First-principles data

atomic F on the Ni-terminated δ-Ni2Si(100) surface (axes b < a < c, the most weakly bound atom of an adsorbed layer of 5.7 F atoms/nm² (3 per cell), with the others left on the surface, most stable site) was studied in rev-vdW-DF2, where its imaginary vibrational frequency of F in the fixed host (lowest of three modes) equals 38 cm⁻¹, its middle of the three vibrational frequencies of F (host atoms fixed) equals 117 cm⁻¹ and its highest of the three vibrational frequencies of F (host atoms fixed) equals 575 cm⁻¹.
Within HSE06, N_Si–H complex near the SiO2/Si(001) interface (model 3) (distance from interface 1 into the Si: 3.9 Å) (remark: one site in one model) is found to have a total spin moment in charge state 0 of 0.00 μB.
A pair made of a missing oxygen atom and substitutional lanthanum on the strontium site in tetragonal SrTiO3 [I4/mcm, #140] (charge +3, on the O site with 2 Ti at 1.96 Å and 4 Sr at 2.67 to 2.85 Å, atom: Sr with 12 O at 2.62 to 3.07 Å, 4.8 Å from the defect) was studied in PBEsol ΔSCF on r2SCAN geometries (remark: such values missed their lab check, which had only other elements), where its Sr 3d core-level shift relative to the perfect crystal equals 0.07 eV.
A pair made of a missing nitrogen atom and substitutional phosphorus on the nitrogen site in wurtzite GaN [P63mc, #186] (spin magnetic moments of 1 and 0 μB in charge states 0 and -1, respectively) was studied in HISS (remark: such values missed their lab check), where its E_abs for electron photoemission to the conduction band from q = -1 (vertical) equals 1.55 eV and its vertical emission energy for radiative hole capture at charge state -1 equals 2.51 eV.
the oxygen vacancy with added NH near the interface of orthorhombic Hf0.5Zr0.5O2(100) on amorphous SiO2 (in orthorhombic Hf0.5Zr0.5O2, 0.3 Å from interface 1) was studied in HSE06 (remark: one site in one model; not checked against measurements), where its passivation reaction energy (negative if exothermic) exchanging atoms with N2 molecules and H2 molecules (Fermi level at mid-gap of orthorhombic Hf0.5Zr0.5O2) equals -0.63 eV and its passivation reaction energy (negative if exothermic) from NH3, releasing H2 (Fermi level at mid-gap of orthorhombic Hf0.5Zr0.5O2) equals 0.49 eV.
Within PBEsol ΔSCF on r2SCAN+rVV10 geometries, an O atom (in C7H6O; bonded to C, and to Si of the surface) of reacted benzaldehyde (turned into C8H9O (with CH3 from the slab, on Si)) on amorphous SiO2 bearing 2.1 trimethylsiloxy (OSiMe3) groups and 2.1 OH per nm² (adsorption density 0.69 nm⁻²) (remark: its lab check passed, but had no case like this; one small patch, and a learned potential made the glass; the surface is metastable, as it has a lower form; other products may be lower) is found to have an O 1s binding energy (referenced to the vacuum level of the adsorbate-free surface, calibrated to one measured line) of 536.84 eV and an O 1s relative binding energy (substrate line set to zero) of -0.70 eV.
Pt diffusion along the (10-11)[1-210] symmetric tilt grain boundary in hcp Ru was studied in PBEsol (remark: the same calculation in r2SCAN missed its lab check), where its segregation energy relative to the most stable site in bulk Ru (negative = favourable) equals -0.06 eV.
Vacancy-mediated hafnium diffusion in TiC [Fm-3m, #225] (substitutional on the Ti site, paired with V_Ti) was studied in r2SCAN (remark: not checked against measurements), where its binding energy of the solute–vacancy pair (positive values mean binding) equals 0.11 eV.
Within r2SCAN with HSE06 band edges, substitutional silver on the boron site in cubic BAs [F-43m, #216] (remark: less sure for a partly filled d or f shell) is found to have an acceptor level (0/-) above Ev of 0.95 eV and an acceptor level (0/-) below Ec of 0.88 eV.
Within r2SCAN-D4/SMD//B3LYP-D4, the aqueous cleavage of the Si-O bond of Si(OH)3-OH by water (2 further explicit waters, in pure water, associative path) (remark: this method missed its lab check) is found to have a ΔG‡(25 °C, largest rise from reactants or any earlier minimum) of 82.4 kJ/mol and a base-10 logarithm of the per-bond Eyring rate (s⁻¹) in neat water at 25 °C of -1.6.
the reaction Mo(C6H6)(CO)3* → Mo(cyclo[CCHCHCHCHCH])(CO)3* + H* on Mo(110) precovered with 1.7 C6H6 per nm² (1.75 nm² cell) was studied in rev-vdW-DF2 (remark: this method missed its lab check on clean surfaces' barriers; the barrier may be too high, as the path starts above the reactants' lowest state; the clean surface's value is doubtful; it binds differently on the clean surface), where its TS energy shift, covered minus clean surface, gas-referenced equals 0.94 eV.
Within RPBE//rev-vdW-DF2, the reaction AlH(N(CH3)2)* → Al(N(CH3)2)* + H* at aluminum-terminated Ni2Al3(10-11) (remark: this method puts whole depositions too far uphill) is found to have a ΔE of reaction with adsorbates at infinite separation of 0.10 eV.
Within r2SCAN-D4//ωB97X-D3(BJ), the gas-phase ligand exchange Pt(CH3)3Cp + Al(CH3)3 → Pt(CH3)4 + Al(CH3)2Cp (remark: not checked against measurements) is found to have a molar reaction enthalpy ΔrH at T = 298 K of 114.3 kJ/mol.
a shorted capacitor of tetragonal (P4mm) BaTiO3 (001) between Ru(0001) electrodes (11 cation planes thick, ending in TiO2, hcp Ru strained to fit the film, abrupt single-domain model) was studied in LDA on r2SCAN+rVV10 geometries (remark: not checked against measurements; carriers spilled into the film in r2SCAN+rVV10, so barriers and fields reflect a pinned band edge, not the interface), where its out-of-plane electric field Ez inside the film (negative if antiparallel to P) equals -1.3 MV/cm.
Within r2SCAN on HSE06 geometries, substitutional cobalt on the silicon site in zinc-blende SiC (3C polytype, charge 0, spin 1/2, about Cs symmetry, nucleus: Co with 4 C at 1.93 to 1.94 Å, part of the defect and with the most spin) (remark: transition-metal guests' couplings missed their lab check; the orbital term is left out, and may be large; in a test radical the isotropic part was over 25% off the all-electron value) is found to have an isotropic HFC a_iso for cobalt-59 of -54.0 MHz and an axial part (A∥ − A_iso)/2 of the ⁵⁹Co hyperfine coupling of 94.5 MHz.
Within r2SCAN, the F-43m AlAs host with sulfur incorporated at 1.56% of the arsenic lattice positions (3.4×10²⁰ cm⁻³) (periodic neutral impurities, r2SCAN lattice of the undoped host, spin-orbit coupling neglected) (remark: not checked against measurements) is found to have a free-electron count per dopant of 1.